LDA gives cubic HfZrIr₆B (F4̄3m, No. 216) (remark: doubtful: it includes the strain energy of another functional's geometry) a ΔH_mix relative to Zr₂Ir₆B (Fm3̄m) and Hf₂Ir₆B (Fm3̄m) of 0.219 meV atom⁻¹.